According to DFT (r2SCAN), HgSe (space group P3221, no. 154) (-0.75% uniaxial strain along [1-100]) has an energy difference ΔE with respect to the unstrained lattice of 0.086 meV per atom and a stress along the uniaxial loading direction (positive for tension) of -0.139 GPa. According to mBEEF, ZnO (space group F-43m, no. 216) (+2.4% uniaxial strain along [001], other dimensions held) has an energy difference ΔE with respect to the unstrained lattice of 2.130 meV per atom and a stress along the uniaxial loading direction (positive for tension) of 1.458 GPa. At the SG4 level, Cd2Hg2SeS2Te (space group Pm) (+2% uniaxial strain along [010]) shows an energy difference ΔE with respect to the unstrained lattice of 1.377 meV per atom and a stress along the uniaxial loading direction (positive for tension) of 0.819 GPa. At the rVV10 level, NdHI2 (space group P63/mmc) (+2.25% shear strain between [11-20] and [0001]) (remark: doubtful) shows an energy difference ΔE with respect to the unstrained lattice of 0.363 meV per atom. According to r2SCAN+D4, Li2O (space group Pnma) (+1% uniaxial strain along [010]) has an energy difference ΔE with respect to the unstrained lattice of 0.381 meV per atom and a stress along the uniaxial loading direction (positive for tension) of 1.614 GPa. According to SG4, ordered Cu2ZnSiSe2.5S1.5 (space group P1, no. 1) (+6.75% shear strain between [001] and [100]) has an energy difference ΔE with respect to the unstrained lattice of 7.163 meV per atom and a shear stress of 1.737 GPa. According to TM, cubic perovskite SrSiO3 (+1.5% uniaxial strain along [110]) has an energy difference ΔE with respect to the unstrained lattice of 2.782 meV per atom and a stress along the uniaxial loading direction (positive for tension) of 5.761 GPa. At the DFT (r2SCAN) level, LaNbO4 (space group I41/a, no. 88) (-0.8% biaxial strain in the (001) plane) shows an energy difference ΔE with respect to the unstrained lattice of 1.439 meV per atom and an average of the two in-plane principal stresses (tension taken as positive) of -2.064 GPa. At the DFT (r2SCAN) level, tetragonal zircon BiVO4 (space group I41/amd) (+1.5% biaxial strain in the (001) plane) shows an energy difference ΔE with respect to the unstrained lattice of 3.678 meV per atom and an average of the two in-plane principal stresses (tension taken as positive) of 2.639 GPa. According to mBEEF, Ga2SbS4 (space group I4/m) (+2.4% biaxial strain in the (001) plane) has an energy difference ΔE with respect to the unstrained lattice of 4.242 meV per atom and an average of the two in-plane principal stresses (tension taken as positive) of -0.203 GPa. At the DFT (LDA) level, In2CdF4 (space group I4/mmm) (+3.6% biaxial strain in the (001) plane) shows an energy difference ΔE with respect to the unstrained lattice of 14.30 meV per atom and an average of the two in-plane principal stresses (tension taken as positive) of 3.881 GPa. According to DFT-PBEsol, CaZn4Se4Te (space group Imm2, no. 44) (+1.5% shear strain between [100] and [010]) has an energy difference ΔE with respect to the unstrained lattice of 0.196 meV per atom and a shear stress of 0.164 GPa. At the DFT (r2SCAN) level, Sc2Te2Se (space group Cc, no. 9) (+1.5% shear strain between [010] and [001]) shows an energy difference ΔE with respect to the unstrained lattice of 0.726 meV per atom and a shear stress of 0.546 GPa. According to vdW-DF2, Mg2ZnO3 (space group P4/nmm, no. 129) (-1.5% uniaxial strain along [100]) has an energy difference ΔE with respect to the unstrained lattice of 1.856 meV per atom and a stress along the uniaxial loading direction (positive for tension) of -3.805 GPa. According to PET-MAD-S 1.6 (machine-learned potential), WRu3Si4 (space group R3, no. 146) (+0.75% shear strain between [11-20] and [1-100]) has an energy difference ΔE with respect to the unstrained lattice of 0.255 meV per atom and a shear stress of 0.784 GPa. At the r2SCAN+rVV10 level, Ba3Sb2O8 (space group R-3m, no. 166) (+2.4% biaxial strain in the (0001) plane) shows an energy difference ΔE with respect to the unstrained lattice of 6.480 meV per atom and an average of the two in-plane principal stresses (tension taken as positive) of 2.410 GPa. According to DFT (r2SCAN), cubic AlN (space group F-43m, no. 216) (-2% uniaxial strain along [110]) has an energy difference ΔE with respect to the unstrained lattice of 4.642 meV per atom and a stress along the uniaxial loading direction (positive for tension) of -7.231 GPa. At the r2SCAN+D3(BJ)+SOC level, CsKAgSb (space group P21/m, no. 11) (-3.6% biaxial strain in the (001) plane) shows an energy difference ΔE with respect to the unstrained lattice of 5.814 meV per atom and an average of the two in-plane principal stresses (tension taken as positive) of -0.673 GPa. At the SCAN level, ordered Ga0.5Al0.5As (space group P3m1, no. 156) (+1.5% biaxial strain in the (0001) plane) shows an energy difference ΔE with respect to the unstrained lattice of 5.443 meV per atom and an average of the two in-plane principal stresses (tension taken as positive) of 2.535 GPa. At the DFT-PBEsol level, AgGaSe2 (space group P-4m2, no. 115) (+0.8% uniaxial strain along [110]) shows an energy difference ΔE with respect to the unstrained lattice of 0.117 meV per atom and a stress along the uniaxial loading direction (positive for tension) of 0.223 GPa. At the EAM (force field) level, CoPdNi4 (space group Cmmm, no. 65) (+0.75% biaxial strain in the (001) plane) shows an energy difference ΔE with respect to the unstrained lattice of 0.672 meV per atom and an average of the two in-plane principal stresses (tension taken as positive) of 1.196 GPa. According to SCAN, LiScC (space group F-43m, no. 216) (+2% uniaxial strain along [111]) has an energy difference ΔE with respect to the unstrained lattice of 1.814 meV per atom and a stress along the uniaxial loading direction (positive for tension) of 2.558 GPa. According to DFT (r2SCAN), cubic Si3N4 (+1.8% shear strain between [001] and [110]) has an energy difference ΔE with respect to the unstrained lattice of 2.998 meV per atom and a shear stress of 6.468 GPa. According to PET-OMat-S (machine-learned potential), Cd3ZnSe4 (space group Amm2) (+3.6% shear strain between [010] and [100]) has an energy difference ΔE with respect to the unstrained lattice of 1.245 meV per atom and a shear stress of 0.387 GPa. According to MACE-MPA-0 (machine-learned potential), Pd7Cd (space group Fm-3m, no. 225) (+2.4% uniaxial strain along [110], other dimensions held) has an energy difference ΔE with respect to the unstrained lattice of 5.527 meV per atom and a stress along the uniaxial loading direction (positive for tension) of 4.410 GPa. According to rVV10, Mo3S3Se2Te (space group P3m1, no. 156) (+1.6% uniaxial strain along [1-100], other dimensions held) has an energy difference ΔE with respect to the unstrained lattice of 2.693 meV per atom and a stress along the uniaxial loading direction (positive for tension) of 2.599 GPa. At the DFT (r2SCAN) level, Y2BiO2 (space group I4/mmm, no. 139) (+4.5% uniaxial strain along [100]) (remark: doubtful: the k-mesh, or the interpolation on it, may be too coarse) shows an energy difference ΔE with respect to the unstrained lattice of 9.369 meV per atom and a stress along the uniaxial loading direction (positive for tension) of 3.564 GPa. At the DFT (r2SCAN) level, Al4NAs3 (space group Amm2, no. 38) (+1% biaxial strain in the (001) plane) shows an energy difference ΔE with respect to the unstrained lattice of 1.394 meV per atom and an average of the two in-plane principal stresses (tension taken as positive) of 1.164 GPa. At the DFT (r2SCAN) level, β-BeO (+2% uniaxial strain along [110]) shows an energy difference ΔE with respect to the unstrained lattice of 3.153 meV per atom and a stress along the uniaxial loading direction (positive for tension) of 7.107 GPa. According to DFT (r2SCAN), ordered Sn0.25Ge0.75S0.5Se0.5 (space group R3m, no. 160) (-1.5% biaxial strain in the (0001) plane, other dimensions held) (remark: doubtful: it relaxed to a cell whose proportions differ from the given one's by over 8%) has an energy difference ΔE with respect to the unstrained lattice of 4.007 meV per atom and an average of the two in-plane principal stresses (tension taken as positive) of -1.859 GPa. According to vdW-DF3-opt2, InSiS3 (space group P-31m, no. 162) (-1% biaxial strain in the (0001) plane) has an energy difference ΔE with respect to the unstrained lattice of 2.206 meV per atom and an average of the two in-plane principal stresses (tension taken as positive) of -1.549 GPa. At the hybrid DFT (HSE06) level, SrPdAuSi2 (space group I-4m2, no. 119) (+2.4% uniaxial strain along [110]) (remark: doubtful: the k-mesh, or the interpolation on it, may be too coarse) shows an energy difference ΔE with respect to the unstrained lattice of 3.369 meV per atom and a stress along the uniaxial loading direction (positive for tension) of 2.248 GPa.